Rh(111) (clean surface), reaction Ru(EtCp)2 → C14H17Ru* + H* (by C-H scission; Ru(EtCp)2 = bis(ethylcyclopentadienyl)ruthenium) at a full inhibitor layer of aniline (bound by aniline → C6H6N* + ½ H2; 3.0 per nm²), surface cell area 0.99 nm²; optB88-vdW//r2SCAN+rVV10 (remark: not checked against measurements; its electronic state is in doubt; r2SCAN+rVV10's magnetism here may be an artefact); TS energy relative to separated reactants: 0.46 eV; change in transition-state energy due to the inhibitor (inhibited − uninhibited, most favorable site on each): 1.84 eV; energy change of reaction from isolated reactants to adsorbed products: 0.26 eV
SiOCH model surface of methylated a-SiO2 (2.8 Si-CH3/nm², 1.4 OH/nm²), reaction O-[C3H9Si]* + AlHMe2 → O-AlHMe* + [C3H9Si]Me (AlHMe2 = hydridodimethylaluminium) at a full inhibitor layer of (dimethylamino)trimethylsilane (bound by SiMe3(NMe2) + H* → SiC3H9* + C2H7N; 0.7 per nm²), surface cell area 1.45 nm²; HSE06-D3(BJ)//r2SCAN+rVV10 (remark: not checked against measurements; one patch of a glass that a learned potential made; the slab may have a lower form); TS energy relative to separated reactants: 0.52 eV; activation energy from the adsorbed state: 1.41 eV; energy change of reaction from isolated reactants to adsorbed products: -0.79 eV; energy of the separated products relative to the separated reactants: -0.32 eV
bare TiN(100), reaction [C4H9S]* + SiH3(NSi2H6) → NSi2H6* + [C4H9S]SiH3 at a full inhibitor layer of butanethiol (bound by BuSH → C4H9S* + ½ H2; 5.6 per nm²), less one molecule per cell,, 1.78 nm² cell, gas at 10 Pa; transition-state theory on optB88-vdW//r2SCAN+rVV10 (remark: not checked against measurements; a higher saddle may lie on the way; an unconfirmed saddle; its electronic state is in doubt; other bonds change too; the reference layer relaxed to a lower form; with estimated vibrations); log10 of the first-order rate constant for reaction of the adsorbed species, in s⁻¹, at 250 °C: -11.7
bare Ru(0001), tricarbonyl(trimethylenemethane)ruthenium adsorbed on a full inhibitor layer of p-toluidine (bound by toluidine → C7H8N* + ½ H2; 1.9 per nm²), less one molecule per cell,, 1.57 nm² cell, gas at 10 Pa; transition-state theory on rev-vdW-DF2//r2SCAN+rVV10 (remark: not checked against measurements; with estimated vibrations); log10(θ) at adsorption-desorption equilibrium for the intact molecule, 250 °C, reactions ignored: 0.0